Computed values

PET-OMat-S (machine-learned potential) gives hexagonal rhenium molybdenum oxide ReMoO6 (P6/mmm, no. 191) a V/N of 15.1 Å³ per atom.